Calculations on the reaction Si-H + HCl → Si-Cl + H2 of one molecule with one Si-H bond in Si-rich a-SiN:H with 13 at.% H (Si52N56H16 model) (at one 1.48 Å Si–H bond selected for a low transition-state energy, attacked Si coordinated by 1 H and 3 N, leaving H by 1 Si) with r2SCAN+rVV10 (remark: this method missed its lab check on reaction energies; the glass is a bond-switching model) yield a free energy of reaction (each gas at 1 bar, with the by-product removed to the gas, 25 °C) of -0.80 eV, a free energy of reaction (each gas at 1 bar, with the by-product removed to the gas, 400 °C) of -0.71 eV and a free energy of reaction (each gas at 1 bar, with the by-product removed to the gas, 900 °C) of -0.61 eV.